Relaxed structures from a DFT study of interstitial O near the interface of SiO2 on Si(111)

They can include metastable forms and reference structures, such as a clean host or a free molecule. Learned potentials proposed many of the starting structures, and made any amorphous part.

A periodic cell (H6O86Si182), relaxed in r2SCAN:
274
Lattice="11.5491 0 0 0 13.3358 0 -0.2515 0.7446 30.4363" pbc="T T T"
Si 7.553 0.258 0.636
Si 9.519 3.651 0.57
Si 9.603 10.336 0.643
Si 11.465 0.334 0.691
Si -0.003 6.944 0.726
Si 3.722 6.947 0.725
Si 1.842 10.315 0.714
Si 5.603 10.392 0.66
Si 3.752 0.425 0.837
Si 7.587 6.888 0.807
Si 1.893 3.496 0.851
Si 5.655 3.634 0.869
Si 7.594 9.213 1.291
Si 7.626 2.498 1.419
Si 9.523 12.545 1.428
Si 11.409 2.535 1.501
Si 1.858 5.772 1.514
Si 9.578 5.842 1.466
Si 3.751 9.183 1.475
Si 11.478 9.18 1.481
Si 1.834 12.544 1.476
Si 5.651 12.558 1.534
Si 5.638 5.86 1.58
Si 3.793 2.54 1.798
Si 7.613 9.187 3.712
Si 7.635 2.492 3.804
Si 9.568 5.828 3.826
Si 3.769 9.173 3.833
Si 11.467 9.168 3.832
Si 1.837 12.516 3.839
Si 9.535 12.516 3.799
Si 11.443 2.509 3.862
Si 1.853 5.806 3.869
Si 5.674 5.852 3.91
Si 5.68 12.519 3.878
Si 3.781 2.512 4.079
Si 9.533 1.382 4.637
Si 7.628 4.721 4.598
Si 1.844 8.048 4.61
Si 5.709 8.09 4.614
Si 9.521 8.066 4.579
Si 3.752 11.393 4.638
Si 7.619 11.383 4.588
Si 11.454 11.397 4.604
Si 1.81 1.382 4.679
Si 5.733 1.386 4.693
Si 11.468 4.721 4.654
Si 3.767 4.751 4.734
Si 1.827 1.369 7.031
Si 5.725 1.371 7.032
Si 9.543 1.373 6.992
Si 7.635 4.718 6.958
Si 11.476 4.717 6.999
Si 1.853 8.044 6.964
Si 5.711 8.069 6.975
Si 9.539 8.052 6.955
Si 3.766 11.381 6.997
Si 7.631 11.37 6.958
Si 11.462 11.382 6.965
Si 3.777 4.731 7.057
Si 7.636 0.241 7.785
Si 11.45 0.25 7.797
Si 3.775 0.267 7.791
Si 1.843 3.602 7.789
Si 5.722 3.606 7.768
Si 9.546 3.602 7.756
Si 7.622 6.937 7.763
Si 11.472 6.946 7.755
Si 3.782 6.959 7.778
Si 1.83 10.26 7.754
Si 5.703 10.28 7.771
Si 9.548 10.266 7.767
Si 1.855 3.594 10.133
Si 5.737 3.594 10.11
Si 9.556 3.597 10.102
Si -0.058 6.933 10.116
Si 3.788 6.933 10.125
Si 7.628 6.928 10.13
Si 1.833 10.24 10.108
Si 5.71 10.265 10.13
Si 9.559 10.259 10.134
Si 7.636 13.569 10.134
Si 3.782 0.258 10.155
Si 11.456 13.574 10.153
Si -0.083 2.478 10.885
Si 3.803 2.51 10.884
Si 7.652 2.46 10.888
Si 1.867 5.815 10.915
Si 5.699 5.803 10.915
Si 9.567 5.822 10.882
Si 3.771 9.154 10.886
Si 7.637 9.153 10.916
Si 1.844 12.452 10.892
Si 5.709 12.474 10.941
Si -0.084 9.135 10.95
Si 9.533 12.467 10.97
Si 7.676 2.446 13.234
Si -0.067 2.47 13.225
Si 3.826 2.527 13.228
Si 9.591 5.814 13.229
Si 3.771 9.138 13.227
Si 1.845 12.425 13.236
Si 1.886 5.802 13.279
Si 5.7 5.779 13.275
Si -0.089 9.113 13.329
Si 7.65 9.142 13.275
Si 5.715 12.465 13.304
Si 9.517 12.465 13.342
Si 1.899 1.353 13.841
Si 7.676 4.677 13.943
Si 5.724 1.386 14.006
Si -0.048 4.683 14.023
Si 5.705 8.025 13.955
Si 3.778 11.338 14.041
Si 9.59 1.37 14.108
Si 1.875 8.017 14.065
Si 9.52 7.988 14.134
Si -0.105 11.351 14.074
Si 3.779 4.708 14.182
Si 7.601 11.325 14.181
Si 1.952 1.319 16.123
Si 5.732 1.381 16.342
Si 7.713 4.627 16.259
Si 5.703 8.008 16.272
Si -0.013 4.681 16.371
Si 1.891 8.005 16.423
Si 3.756 11.311 16.391
Si 11.399 11.329 16.431
Si 9.634 1.379 16.495
Si 9.486 7.906 16.53
Si 3.789 4.698 16.628
Si 7.568 11.281 16.596
Si 3.822 13.556 17.03
Si 1.825 3.426 17.144
Si 1.785 10.242 17.121
Si 0.094 13.589 17.061
Si 7.635 13.597 17.101
Si 5.818 3.601 17.154
Si 7.453 6.754 17.173
Si -0.032 6.889 17.179
Si 9.631 3.64 17.257
Si 3.864 7.011 17.311
Si 5.573 10.116 17.291
Si 9.518 10.123 17.299
H 3.784 13.609 18.509
O 0.586 13.757 18.637
O 7.451 0.467 18.724
O 1.52 2.986 18.723
O 6.909 6.426 18.725
O 6.158 3.823 18.765
O 1.673 10.282 18.756
O 9.747 3.856 18.901
O 4.151 7.388 18.918
O 5.269 9.798 18.906
O 9.601 9.896 18.945
Si 1.215 1.616 19.537
Si 0.175 6.774 19.508
Si 6.565 5.121 19.658
H 1.219 5.794 19.889
Si 4.563 8.667 19.866
O 7.971 11.589 20.036
O 10.266 6.225 20.062
O 0.614 8.242 20.101
Si 8.055 13.198 20.071
O 2.575 1.106 20.245
Si 9.531 4.774 20.236
Si 1.637 9.508 20.168
O 9.578 13.677 20.263
Si 8.924 10.32 20.351
O 7.935 4.862 20.474
O 3.167 9.135 20.538
O 0.123 1.875 20.694
O 5.298 5.306 20.669
O 8.027 9.157 21.017
O 5.566 8.404 21.136
O 1.13 10.57 21.265
O 7.194 13.76 21.275
Si 10.643 0.827 21.373
O 10.053 10.703 21.421
O 4.799 1.469 21.555
O 10.138 4.123 21.57
Si 3.191 1.498 21.679
O -0.106 12.866 21.896
Si 6.769 9.058 22.034
Si -0.111 11.257 22.015
O 2.668 2.983 22.09
Si 6.034 0.762 22.295
Si 5.172 5.432 22.278
O 9.939 1.68 22.561
O 1.444 6.997 22.578
O 6.384 10.511 22.62
O 6.626 5.988 22.682
O 3.945 6.376 22.787
O 2.682 13.785 22.809
Si 10.37 3.221 22.88
H 0.685 7.448 22.953
O 5.097 4.005 23.052
O 5.508 12.815 23.078
O 0.358 3.226 23.304
O 6.863 1.723 23.351
O 7.183 8.291 23.419
Si 1.933 3.362 23.494
Si 2.53 6.366 23.605
O -0.026 10.849 23.562
Si 6.041 11.508 23.836
O 2.261 4.834 23.988
Si 7.056 6.792 23.997
O 9.591 3.816 24.15
Si 2.332 0.711 24.376
O 5.775 1.779 24.373
Si 5.697 3.421 24.423
O 2.436 2.305 24.616
O 8.441 6.194 24.602
O 0.811 13.608 24.655
O 4.827 11.001 24.77
O 7.3 11.818 24.827
O 7.131 3.97 24.886
O 2.299 10.893 24.917
H 9.905 13.172 24.911
O 2.38 7.133 25.037
Si 0.718 10.597 24.961
Si 8.585 4.636 25.08
O 5.847 6.537 25.07
O 0.588 9.03 25.282
O 3.371 13.241 25.31
Si 3.566 11.651 25.548
O 4.66 3.651 25.624
Si 11.171 13.105 25.636
O 0.029 11.576 26.05
Si 1.469 7.949 26.097
Si 7.503 12.002 26.432
O 9.047 4.609 26.628
Si 5.81 6.424 26.69
O 8.921 11.346 26.883
O 7.43 13.556 26.863
O 11.082 0.678 26.957
O 0.333 7.159 26.965
O 7.03 7.39 27.078
O 3.761 11.448 27.145
Si 5.106 3.614 27.175
O 4.379 6.904 27.224
O 2.453 8.634 27.192
O 6.355 11.201 27.215
O 6.019 4.954 27.355
O 5.936 2.29 27.563
O 1.665 1.962 27.838
O 10.947 3.199 27.794
O 10.642 9.433 27.771
Si 7.239 1.413 27.933
O 8.523 2.365 27.87
Si 9.417 3.698 27.915
Si 0.073 1.747 28.023
O 3.743 3.643 28.006
Si 3.729 8.119 28.046
Si 5.008 10.873 28.009
O 9.441 7.126 28.061
Si 10.895 7.839 28.062
Si 9.358 10.376 28.103
O 4.836 9.279 28.17
Si 7.973 7.762 28.307
O 8.129 9.364 28.43
Si 2.685 2.752 28.812
O 9.22 4.443 29.345
O 7.125 0.829 29.436
O 9.581 11.252 29.441
O 11.261 1.159 29.484
O 3.32 7.626 29.519
O -0.016 7.659 29.529
O 5.094 11.485 29.495
O 7.244 7.239 29.636
O 3.457 1.608 29.674
O 1.831 3.813 29.699
H 1.591 11.046 29.657
H 5.263 4.389 29.83

A periodic cell (H6O86Si182), relaxed in r2SCAN:
274
Lattice="11.5491 0 0 0 13.3358 0 -0.2515 0.7446 30.4363" pbc="T T T"
Si 7.647 0.25 0.601
Si 2.04 3.414 0.62
Si 9.623 3.633 0.636
Si 11.465 0.24 0.725
Si 3.851 0.383 0.741
Si 0.079 6.926 0.736
Si 3.792 6.952 0.724
Si 9.522 10.191 0.656
Si 1.864 10.281 0.731
Si 5.73 3.611 0.792
Si 5.601 10.342 0.771
Si 7.629 6.909 0.872
Si -0.007 2.488 1.42
Si 7.694 2.483 1.412
Si 1.938 5.692 1.425
Si 9.539 12.437 1.427
Si 1.905 12.527 1.431
Si 9.636 5.842 1.47
Si 7.564 9.178 1.474
Si 11.486 9.156 1.482
Si 5.73 12.546 1.513
Si 5.689 5.823 1.57
Si 3.746 9.152 1.563
Si 3.873 2.498 1.705
Si 7.663 2.485 3.796
Si 11.51 2.494 3.802
Si 1.888 5.769 3.807
Si 9.594 5.826 3.831
Si 7.606 9.171 3.841
Si 11.472 9.159 3.838
Si 1.872 12.506 3.808
Si 9.544 12.472 3.798
Si 5.695 5.826 3.906
Si 3.77 9.156 3.899
Si 5.711 12.52 3.868
Si 3.808 2.496 4.006
Si 9.577 1.367 4.584
Si 7.653 4.712 4.603
Si 11.5 4.702 4.626
Si 1.839 8.01 4.604
Si 9.541 8.052 4.621
Si 3.777 11.396 4.642
Si 7.626 11.385 4.636
Si 11.484 11.39 4.597
Si 1.851 1.369 4.66
Si 5.753 1.386 4.679
Si 3.784 4.724 4.712
Si 5.699 8.053 4.666
Si 1.842 1.368 7.02
Si 5.726 1.377 7.024
Si 9.56 1.371 6.957
Si 3.775 4.721 7.043
Si 7.639 4.716 6.967
Si 11.486 4.708 6.984
Si 1.843 8.027 6.965
Si 9.544 8.046 6.99
Si 5.701 8.054 7.017
Si 3.772 11.39 7.002
Si 7.629 11.379 6.992
Si 11.472 11.385 6.961
Si 9.553 3.595 7.748
Si 1.834 10.257 7.745
Si 3.782 0.274 7.803
Si 7.643 0.259 7.783
Si 11.459 0.256 7.791
Si 1.846 3.596 7.793
Si 5.716 3.609 7.772
Si 3.767 6.945 7.793
Si 7.619 6.933 7.792
Si 11.471 6.931 7.772
Si 5.698 10.281 7.789
Si 9.553 10.271 7.775
Si 7.623 0.256 10.136
Si 1.842 3.601 10.143
Si 5.708 3.608 10.118
Si 9.541 3.6 10.102
Si -0.073 6.933 10.132
Si 3.764 6.938 10.142
Si 1.82 10.253 10.104
Si 5.693 10.281 10.148
Si 9.546 10.274 10.141
Si 3.772 0.274 10.171
Si 11.444 0.254 10.153
Si 7.609 6.938 10.16
Si 3.782 2.52 10.921
Si 7.622 2.481 10.893
Si 11.452 2.491 10.9
Si 1.848 5.819 10.938
Si 5.673 5.812 10.94
Si 9.548 5.822 10.893
Si 11.453 9.145 10.945
Si 3.75 9.168 10.892
Si 7.62 9.174 10.934
Si 1.829 12.468 10.898
Si 5.7 12.496 10.961
Si 9.516 12.484 10.972
Si -0.1 2.496 13.245
Si 7.615 2.48 13.238
Si 9.555 5.823 13.238
Si 3.737 9.169 13.232
Si 1.814 12.452 13.246
Si 3.784 2.543 13.277
Si 1.853 5.82 13.302
Si 5.656 5.799 13.306
Si 11.433 9.134 13.318
Si 7.617 9.18 13.297
Si 5.693 12.499 13.334
Si 9.483 12.491 13.347
Si 1.852 1.371 13.898
Si 7.634 4.702 13.971
Si 5.665 8.056 13.958
Si 5.686 1.414 14.074
Si 9.527 1.409 14.082
Si -0.083 4.711 14.052
Si 1.843 8.043 14.07
Si 9.493 8.007 14.11
Si 3.749 11.371 14.051
Si 11.412 11.37 14.069
Si 3.732 4.728 14.231
Si 7.574 11.364 14.23
Si 1.865 1.335 16.194
Si 7.65 4.674 16.293
Si 5.645 8.061 16.27
Si 5.669 1.436 16.431
Si 9.529 1.451 16.449
Si -0.062 4.736 16.405
Si 1.847 8.054 16.426
Si 3.724 11.364 16.402
Si 11.352 11.355 16.422
Si 9.451 7.936 16.49
Si 3.705 4.731 16.692
Si 7.546 11.345 16.669
Si -0.067 13.625 17.028
Si 7.412 6.829 17.146
Si 1.752 10.293 17.12
Si 3.751 13.597 17.094
Si 1.723 3.438 17.221
Si 5.752 3.679 17.221
Si -0.074 6.953 17.206
Si 7.583 13.678 17.208
Si 9.58 3.7 17.281
Si 3.81 7.062 17.335
Si 9.496 10.124 17.294
Si 5.54 10.169 17.303
H 3.704 13.62 18.575
O 0.145 0.49 18.656
O 6.875 6.573 18.709
O 7.5 0.652 18.834
O 1.331 2.96 18.779
O 6.083 3.978 18.826
O 1.654 10.325 18.754
O 9.728 3.91 18.926
O 4.092 7.46 18.939
O 9.643 9.751 18.919
O 5.233 9.857 18.916
Si 0.21 6.86 19.537
Si 0.876 1.61 19.564
Si 6.556 5.288 19.671
H 1.311 5.913 19.835
O 8.649 11.877 19.788
Si 4.533 8.731 19.884
O 10.358 6.235 20.149
O 2.151 0.913 20.249
O 0.629 8.321 20.178
Si 1.631 9.613 20.196
Si 7.997 13.285 20.186
Si 9.527 4.83 20.264
Si 9.06 10.399 20.281
O 7.942 5.039 20.442
O 3.158 9.236 20.575
O -0.139 1.929 20.766
O 5.382 5.545 20.762
O 7.818 9.582 20.88
O 9.046 0.872 20.96
O 5.552 8.459 21.141
O 4.45 0.778 21.21
O 1.147 10.752 21.237
O 6.772 12.982 21.171
O 10.133 10.484 21.466
Si 2.954 1.194 21.602
O 9.958 4.122 21.632
Si 10.465 0.998 21.695
O 11.13 12.878 21.932
Si 6.729 9.197 22.002
Si -0.142 11.282 22.044
O 2.853 2.747 22.077
Si 5.732 13.763 22.097
Si 5.304 5.532 22.377
O 1.575 6.79 22.585
O 6.33 1.784 22.694
O 6.171 10.489 22.79
O 2.426 13.626 22.845
O 0.613 3.69 22.921
O 6.77 5.943 22.899
O 4.123 6.503 22.944
H 0.727 7.099 22.911
O 10.259 1.894 23.035
Si 10.58 3.494 22.965
O 5.121 4.046 22.982
O 7.422 8.345 23.211
Si 2.101 3.362 23.389
O 5.348 12.852 23.354
O 0.031 10.867 23.58
Si 5.999 2.94 23.749
Si 2.675 6.296 23.668
O 7.579 3.343 24.026
O 2.666 4.721 24.003
Si 7.241 6.967 24.034
Si 5.919 11.503 24.009
O 10.109 4.293 24.281
Si 2.148 0.659 24.406
O 2.222 2.262 24.57
O 8.614 6.426 24.741
O 0.652 13.546 24.738
O 7.24 11.814 24.907
H 9.762 13.043 24.941
Si 0.682 10.557 25.013
O 4.764 11.015 25.015
O 5.22 2.519 25.106
O 2.357 7.02 25.091
O 6.048 7.029 25.14
O 2.249 10.893 25.081
O 7.691 3.968 25.335
Si 9.033 4.935 25.267
O 0.598 8.973 25.273
O 3.235 13.275 25.364
Si 3.475 11.709 25.706
Si 11.012 13.007 25.692
Si 1.469 7.9 26.117
O -0.087 11.486 26.09
O 5.406 4.724 26.435
Si 7.51 12.106 26.483
Si 5.077 3.158 26.607
Si 5.753 6.279 26.552
O 9.541 4.86 26.791
O 7.606 13.687 26.792
O 8.886 11.364 26.912
O 0.325 7.133 26.997
O 10.899 13.943 26.994
O 2.483 8.591 27.178
O 3.635 3.039 27.329
O 4.479 6.903 27.286
O 3.694 11.592 27.309
O 7.128 6.485 27.371
O 6.329 11.501 27.382
O 6.066 2.357 27.59
O 7.981 9.076 27.743
O 10.571 9.37 27.748
O 8.628 2.548 27.781
Si 7.404 1.524 27.892
O 1.618 1.564 27.979
O 11.112 3.105 27.954
Si 9.642 3.772 27.988
Si 3.814 8.169 28.003
O 4.901 9.354 27.955
Si 9.173 10.175 27.965
Si 0.016 1.556 28.103
Si 10.914 7.816 28.12
Si 4.989 10.958 28.062
O 9.498 7.061 28.302
Si 7.955 7.535 28.256
Si 2.788 2.501 28.593
O 7.333 0.903 29.387
O 9.364 4.462 29.42
O 9.173 10.82 29.447
O 11.092 0.954 29.52
O 2.139 3.734 29.471
O 0.104 7.729 29.544
O 3.454 7.782 29.519
O 3.667 1.528 29.564
O 5.042 11.359 29.611
H 5.335 4.372 29.742
O 7.233 7.516 29.681
H 1.647 10.967 29.675

A periodic cell (H6O86Si182, charge -1, net moment 1 μB), relaxed in r2SCAN:
274
Lattice="11.5491 0 0 0 13.3358 0 -0.2515 0.7446 30.4363" pbc="T T T"
Si 7.585 0.146 0.547
Si 9.582 3.651 0.594
Si 11.46 0.299 0.686
Si 1.985 3.455 0.73
Si 0.032 6.915 0.724
Si 3.773 6.963 0.698
Si 1.859 10.284 0.73
Si 9.586 10.292 0.653
Si 5.598 10.36 0.68
Si 3.798 0.396 0.786
Si 5.72 3.592 0.793
Si 7.627 6.86 0.823
Si 7.597 9.183 1.328
Si 7.698 2.43 1.355
Si 11.497 2.518 1.462
Si 1.923 5.736 1.457
Si 9.625 5.832 1.509
Si 3.769 9.163 1.538
Si 11.497 9.156 1.495
Si 1.872 12.524 1.463
Si 9.576 12.486 1.492
Si 5.675 5.818 1.556
Si 5.688 12.525 1.551
Si 3.864 2.515 1.745
Si 7.66 2.467 3.75
Si 7.622 9.167 3.735
Si 11.49 2.493 3.829
Si 1.885 5.781 3.827
Si 11.48 9.148 3.842
Si 1.859 12.499 3.829
Si 9.562 12.487 3.836
Si 5.692 5.823 3.891
Si 9.59 5.817 3.851
Si 3.777 9.154 3.875
Si 5.682 12.494 3.885
Si 3.809 2.492 4.034
Si 9.565 1.376 4.616
Si 7.647 4.692 4.588
Si 11.502 4.703 4.643
Si 1.854 8.015 4.615
Si 5.723 8.06 4.627
Si 9.535 8.055 4.604
Si 7.629 11.367 4.606
Si 11.488 11.375 4.626
Si 1.844 1.368 4.67
Si 5.762 1.372 4.674
Si 3.787 4.726 4.72
Si 3.764 11.377 4.665
Si 1.844 1.362 7.024
Si 5.736 1.367 7.016
Si 9.559 1.372 6.976
Si -0.056 4.706 6.992
Si 3.785 4.717 7.047
Si 7.643 4.706 6.951
Si 1.856 8.027 6.969
Si 9.547 8.047 6.974
Si 5.718 8.053 6.985
Si 3.769 11.374 7.017
Si 7.636 11.362 6.968
Si 11.478 11.373 6.981
Si 7.648 0.241 7.777
Si 11.463 0.249 7.796
Si 3.788 0.266 7.797
Si 1.854 3.592 7.795
Si 5.729 3.599 7.768
Si 9.557 3.598 7.753
Si 3.786 6.945 7.78
Si 7.629 6.925 7.774
Si 11.478 6.933 7.763
Si 1.839 10.245 7.767
Si 5.708 10.27 7.782
Si 9.556 10.263 7.779
Si 1.853 3.593 10.141
Si 5.731 3.597 10.11
Si 9.554 3.602 10.103
Si -0.06 6.932 10.122
Si 3.782 6.933 10.127
Si 7.625 6.93 10.141
Si 1.829 10.239 10.117
Si 5.707 10.266 10.138
Si 9.556 10.265 10.143
Si 7.634 13.575 10.127
Si 3.782 0.264 10.161
Si 11.454 13.581 10.153
Si -0.09 2.482 10.896
Si 3.801 2.514 10.899
Si 7.646 2.464 10.886
Si 1.862 5.816 10.924
Si 5.691 5.806 10.92
Si 9.565 5.826 10.893
Si 3.765 9.156 10.89
Si 7.634 9.159 10.927
Si 1.84 12.457 10.895
Si 5.708 12.481 10.945
Si -0.089 9.136 10.954
Si 9.529 12.476 10.974
Si -0.089 2.482 13.239
Si 3.813 2.54 13.244
Si 7.655 2.459 13.232
Si 9.581 5.831 13.24
Si 3.754 9.153 13.228
Si 1.829 12.439 13.24
Si 1.872 5.812 13.286
Si 5.681 5.795 13.279
Si -0.103 9.126 13.328
Si 7.637 9.162 13.288
Si 5.702 12.482 13.311
Si 9.5 12.481 13.348
Si 1.881 1.367 13.847
Si 7.659 4.693 13.931
Si 5.711 1.4 14.029
Si -0.061 4.697 14.039
Si 5.686 8.045 13.952
Si 3.763 11.355 14.046
Si 9.558 1.385 14.122
Si 1.858 8.031 14.068
Si 9.509 8.011 14.147
Si 11.427 11.361 14.076
Si 3.762 4.724 14.199
Si 7.584 11.348 14.198
Si 1.91 1.338 16.128
Si 7.682 4.66 16.239
Si 5.675 8.047 16.264
Si 5.701 1.411 16.371
Si -0.036 4.705 16.387
Si 1.864 8.032 16.423
Si 3.73 11.34 16.395
Si 11.364 11.349 16.431
Si 9.572 1.408 16.512
Si 9.475 7.948 16.544
Si 3.755 4.729 16.648
Si 7.534 11.322 16.618
Si 0.03 13.613 17.039
Si 3.782 13.585 17.04
Si 7.44 6.799 17.132
Si 1.757 10.271 17.124
Si 1.795 3.438 17.165
Si 5.792 3.644 17.157
Si -0.051 6.914 17.198
Si 7.583 13.629 17.184
Si 9.59 3.679 17.251
Si 3.837 7.053 17.317
Si 5.546 10.148 17.304
Si 9.478 10.167 17.329
H 3.739 13.635 18.518
O 0.476 13.771 18.619
O 1.501 2.963 18.732
O 6.896 6.496 18.674
O 7.382 0.49 18.804
O 6.16 3.885 18.752
O 1.66 10.304 18.754
O 9.683 3.918 18.883
O 4.108 7.461 18.908
O 5.25 9.839 18.914
O 9.54 9.99 18.973
Si 1.13 1.599 19.54
Si 0.166 6.799 19.534
Si 6.529 5.213 19.63
H 1.215 5.816 19.89
Si 4.55 8.711 19.891
O 10.256 6.255 20.072
O 0.613 8.27 20.104
O 7.899 11.645 20.143
O 2.442 0.983 20.239
Si 9.481 4.819 20.238
Si 1.621 9.549 20.181
Si 7.984 13.256 20.182
O 9.517 13.717 20.32
Si 8.869 10.373 20.403
O 7.888 4.96 20.458
O 5.224 5.46 20.552
O 3.152 9.19 20.556
O 0.048 1.902 20.684
O 8 9.179 21.03
O 5.557 8.424 21.137
O 1.093 10.623 21.251
O 7.187 0.525 21.412
Si 10.591 0.869 21.423
O 4.683 1.245 21.444
O 10.06 4.108 21.533
O 10.022 10.737 21.453
Si 3.096 1.368 21.659
O -0.146 12.9 21.919
Si -0.139 11.291 22.04
O 2.614 2.862 22.065
Si 6.772 9.014 22.092
Si 5.065 5.56 22.172
Si 5.937 0.812 22.362
O 9.934 1.723 22.624
O 6.498 6.119 22.596
O 1.243 6.845 22.603
O 3.801 6.481 22.654
O 6.324 10.465 22.662
O 4.901 4.084 22.807
O 2.611 13.695 22.835
Si 10.326 3.293 22.904
H 0.409 7.06 23.028
O 0.342 3.359 23.213
O 5.571 12.844 23.206
O 6.32 1.971 23.384
O 7.265 8.237 23.427
Si 1.908 3.344 23.455
Si 2.454 6.333 23.561
O -0.019 10.862 23.577
Si 6.048 11.473 23.886
Si 5.755 3.351 23.972
O 2.362 4.782 23.965
Si 7.063 6.696 24.01
O 9.603 3.943 24.138
Si 2.247 0.679 24.39
O 6.933 4.321 24.393
O 2.298 2.273 24.602
O 8.366 6.097 24.737
O 0.737 13.564 24.676
O 4.816 11.018 24.827
O 7.337 11.689 24.847
H 9.849 13.076 24.896
O 5.738 6.689 25.01
O 2.337 7.104 24.995
Si 0.708 10.592 24.984
O 2.287 10.898 24.951
O 4.787 3.093 25.241
Si 8.415 4.341 25.182
O 0.579 9.025 25.297
O 3.32 13.258 25.332
Si 3.546 11.671 25.58
O 8.065 2.677 25.665
Si 11.095 13.06 25.652
Si 1.478 7.937 26.08
O 0.008 11.55 26.084
Si 7.588 12.048 26.418
Si 5.738 6.329 26.581
O 7.764 13.615 26.623
O 9.02 4.683 26.728
Si 5.101 3.325 26.807
Si 7.605 1.849 26.95
O 8.948 11.297 26.892
O 10.969 0.663 26.951
O 5.847 4.763 26.968
O 0.373 7.144 26.984
O 7.003 7.138 27.141
O 2.503 8.625 27.138
O 3.752 11.486 27.179
O 6.048 2.147 27.348
O 4.373 6.818 27.286
O 6.376 11.45 27.292
O 3.733 3.335 27.656
O 10.962 3.189 27.84
O 10.641 9.392 27.792
O 1.604 1.812 27.873
O 4.949 9.29 27.932
Si -0.001 1.698 28.029
Si 9.438 3.755 27.974
Si 3.808 8.15 27.97
Si 5.044 10.908 27.976
O 9.464 7.089 28.085
Si 10.906 7.803 28.062
Si 9.323 10.298 28.091
O 8.514 2.436 28.175
Si 7.967 7.662 28.275
O 8.076 9.279 28.318
Si 2.732 2.631 28.681
O 9.368 4.558 29.402
O 11.202 1.083 29.492
O 0.005 7.633 29.536
O 3.419 7.812 29.503
O 9.54 11.129 29.464
O 5.01 11.329 29.53
O 7.279 13.72 29.509
O 3.511 1.55 29.626
O 2.019 3.8 29.586
O 7.293 7.213 29.669
H 1.625 10.991 29.675
H 5.284 4.351 29.752
